First-principles data

Within LAK on r2SCAN geometries, an In atom (bonded to 6 O; 3.15 Å from the defect) at interstitial H (charge +1; as a hydroxyl; nearest metals Ga at 2.6 Å, In at 2.7 Å, In at 2.8 Å, In at 2.8 Å and Ga at 3.1 Å) in amorphous In-Ga oxide (In:Ga = 2:1) (remark: such values missed their lab check, which had only other elements; a learned potential made the glass) is found to have a ¹¹⁵In quadrupolar coupling constant C_Q of 213 MHz.
An In atom (bonded to 5 O; 3.63 Å from the defect) at interstitial H (charge +1; as a hydroxyl; nearest metals Ga at 2.5 Å, In at 2.6 Å, Ga at 2.6 Å, In at 2.7 Å and In at 2.8 Å) in amorphous In-Ga-Zn oxide (In:Ga:Zn = 3:2:1) was studied in HSE06 on r2SCAN geometries (remark: such values missed their lab check, which had only other elements; a learned potential made the glass), where its ¹¹⁵In quadrupolar coupling constant C_Q equals 315 MHz.
An In atom (bonded to 4 O; to 5 O without the defect; 1.77 Å from the defect) at an O vacancy with one H 3.5 Å away (charge -1; as H on metal; the missing O was bonded to 1 In and 3 Zn; the metals nearest to the vacant site are In at 1.6 Å, In at 1.8 Å, Zn at 2.0 Å, Zn at 3.6 Å and In at 3.9 Å) in amorphous InGaZnO4 (cooled at 270 K/ps) was studied in HSE06 on r2SCAN geometries (remark: such values missed their lab check, which had only other elements; a learned potential made the glass; metals trap two of the electrons, and in HSE06 such forms are almost never as stable as charge +1; includes a lasting rearrangement of the glass), where its ¹¹⁵In quadrupolar coupling constant C_Q equals -233 MHz.
Within HSE06 on r2SCAN geometries, an In atom (with a share of the trapped electrons; neighbours O at 2.14, 2.16, 2.17 and 2.28 Å; nearest metal In at 2.95 Å; 1.53 Å from the defect) at an O vacancy with one H 3.4 Å away (charge -1; as H on metal; the missing O was bonded to 2 In, 1 Ga and 1 Zn; the metals nearest to the vacant site are In at 1.5 Å, In at 1.8 Å, In at 2.6 Å, In at 2.8 Å and Ga at 3.4 Å) in amorphous mixed oxide of indium, gallium and zinc in the atomic proportions 2:3:1 (remark: such values missed their lab check, which had only other elements; a learned potential made the glass; metals trap two of the electrons, and in HSE06 such forms are almost never as stable as charge +1) is found to have a ¹¹⁵In quadrupolar coupling constant C_Q of -101 MHz and an electric field gradient asymmetry parameter of 0.78.
An In atom (bonded to 5 O and 1 H; to 5 O without the defect; 2.31 Å from the defect) at an O vacancy with one H 3.7 Å away (charge +1; as H on metal; the missing O was bonded to 3 In and 1 Zn; the metals nearest to the vacant site are Zn at 1.6 Å, In at 2.1 Å, In at 2.6 Å, Zn at 3.0 Å and In at 3.0 Å) in amorphous mixed oxide of indium, gallium and zinc in the atomic proportions 5:1:3 was studied in HSE06 on r2SCAN geometries (remark: such values missed their lab check, which had only other elements; a learned potential made the glass), where its ¹¹⁵In quadrupolar coupling constant C_Q equals 322 MHz.
Within LAK on r2SCAN geometries, an In atom (bonded to 6 O at 2.12 to 2.26 Å) in amorphous In2O3 (quenched sample no. 6, free of defects) (remark: such values missed their lab check, which had only other elements; a learned potential made the glass) is found to have a ¹¹⁵In quadrupolar coupling constant C_Q of 168 MHz.
An In atom (bonded to 5 O; to 6 O without the defect; 2.47 Å from the defect) at an O vacancy holding one H (charge +1; as H on metal; the missing O was bonded to 2 In and 1 Zn; nearest metals Zn at 1.9 Å, In at 2.2 Å, In at 2.5 Å, Zn at 3.2 Å and In at 3.2 Å) in amorphous In-Zn oxide (In:Zn = 5:1) was studied in HSE06 on r2SCAN geometries (remark: such values missed their lab check, which had only other elements; a learned potential made the glass), where its ¹¹⁵In quadrupolar coupling constant C_Q equals -292 MHz.
An In atom (bonded to 6 O; 3.66 Å from the defect) at an O vacancy holding two H (charge 0; as two H on metals; the missing O was bonded to 2 In and 1 Ga; nearest metals Ga at 1.9 Å, Ga at 2.7 Å, In at 2.9 Å, Ga at 3.2 Å and In at 3.3 Å) in amorphous ternary oxide containing indium and gallium in a mole ratio of 1 to 2 was studied in HSE06 on r2SCAN geometries (remark: such values missed their lab check, which had only other elements; a learned potential made the glass), where its ¹¹⁵In quadrupolar coupling constant C_Q equals 197 MHz.